Calculated properties

Q: What does r2SCAN give for a (11-20) slab of CuInO3 in R3m (slab thickness = 5.1 Å)?
A: The mean nearest-neighbour distance is 1.892 Å, the z_max − z_min of the slab's atomic positions is 3.525 Å and the closest atom–atom distance is 1.791 Å.

Q: What does HSE06+D3 give for Sc2AsPS8 in P1?
A: The mean atomic volume is 23.0 Å^3/atom.

Task: estimate the PET-OMat-S (machine-learned potential) result for a (110) slab of VW2GeSi5 in I4mm (slab thickness = 4.5 Å).
Answer: surface energy γ 1.87 J/m^2

Q: What does WC give for a neutral O vacancy (VO) (next to 2 H) in kieserite-type H2NiSeO5 (36-atom supercell)?
A: The total magnetic moment per cell is 8 Bohr magnetons and the maximum atom-resolved spin moment is 1.620 Bohr magnetons.

Q: What does r2SCAN+rVV10 give for the (010) surface of avogadrite (KBF4) in Pnma (8.2 Å film)?
A: The conduction band minimum below the vacuum level is 0.82 eV.

Q: What does PBEsol give for Ir6Zn3Al2Ga in Cmmm?
A: The formation energy is -0.50 eV atom⁻¹.

Task: estimate the LDA result for ordered PtS1.5Te0.5 in Pm.
Answer: near-Fermi-level density of states (DOS, window half-width ≈ 0.4 eV) 0.221 states/eV per atom

Task: estimate the PBEsol result for a (100) slab of Zr5Ru in C2/m (slab thickness = 10.2 Å).
Answer: calculated energy gap 0.00 eV

Q: What does r2SCAN+SOC give for a (001) slab of PdSbF6 in Fm-3m (slab thickness = 4.2 Å)?
A: The surface energy γ is 0.09 J/m^2.

Task: estimate the HSE06 result for a (100) thin film of LaIrGeN (around 10 Å in thickness, indices relative to the ordered structure's axes, outermost Ir exchanged for Ru).
Answer: near-Fermi-level density of states (DOS, window half-width ≈ 0.2 eV) 0.291 states/eV per atom

Task: estimate the vdW-DF result for a (110) slab of Y2Cu2Ga in Cmmm (slab thickness = 11.6 Å).
Answer: WF 2.46 eV

Task: estimate the HSE06 result for the (110) surface of Al2O3 in C2/c (9.3 Å film).
Answer: surface energy γ 1.34 J/m^2
In experiments on Al2O3 (phase not stated), the mean surface energy is 0.905 J/m² (polycrystal).

Task: estimate the HSE06 result for a (100) slab of ordered W0.75Mo0.25 in P4/nmm (slab thickness = 9.4 Å).
Answer: near-Fermi-level density of states (DOS, window half-width ≈ 0.2 eV) 0.810 states/eV per atom

Task: estimate the PBEsol+D3 result for GaAl2BN4 in I-4.
Answer: directional harmonic mean hole mass ⟨1/mh*⟩⁻¹ 0.633 m0

Task: estimate the rVV10 result for a two-dimensional structure of ordered PtS0.5Se1.5 in P2_1/m (1L).
Answer: ionisation energy 5.93 eV

Task: estimate the HSE06 result for a (110) slab of AgBi3O4Br2 in Amm2 (slab thickness = 5.9 Å).
Answer: ionisation energy 5.82 eV

Task: estimate the BLYP result for the (10-10) surface of PdAu3Cu2In3 in P-62m (13.2 Å film) (remark: doubtful: it includes the strain energy of another functional's geometry).
Answer: surface energy γ 0.40 J/m^2

Q: What does PBEsol give for N-site As (AsN) in hexagonal Co3N (1 in every 6 substituted)?
A: The near-Fermi-level density of states (DOS, window half-width ≈ 0.4 eV) is 1.261 states/eV per atom, the spin polarization near the Fermi level is -48.36 %, the total magnetic moment per cell is 15.63 Bohr magnetons and the maximum atom-resolved spin moment is 0.978 Bohr magnetons.

Task: estimate the r2SCAN result for a (110) slab of ZrAg2In in P4mm (slab thickness = 6.8 Å).
Answer: WF 4.12 eV

Q: What does r2SCAN give for a neutral In-on-Cu antisite defect (InCu) (site 3 of 3) in MgCu9In2 in C2/m (36-atom cell, chemical potentials of the pure elements)?
A: The formation energy is 0.33 eV.

Task: estimate the PBEsol result for Ra2SrPo3 in P-3m1.
Answer: elastic constant C13 22.24 GPa, elastic constant C33 41.88 GPa, elastic constant C44 23.67 GPa, νH 0.270, polycrystalline longitudinal sound velocity 2.612 km/s and vt (polycrystal) 1.466 km/s

Q: What does r2SCAN give for Zr-site Nb (NbZr) in Zr3Au3Cu2 in P-62m (1 in every 9 substituted)?
A: The length of lattice vector a is 6.921 Å, the lattice parameter c is 3.427 Å, the average distance from the impurity site to the 10 nearest atoms is 2.780 Å and the volumetric strain based on volume per atom is -1.239 %.

Task: estimate the PET-OMat-S (machine-learned potential) result for Pt3Ni2Al in Cmmm.
Answer: lowest optical phonon frequency at Γ (imaginary shown as negative) 57.16 cm^-1

Q: What does SCAN+rVV10 give for a (11-20) slab of Ga4AlN2P3 in R3m (slab thickness = 5.4 Å) (remark: doubtful: it includes the strain energy of another functional's geometry)?
A: The surface energy γ is 0.91 J/m^2.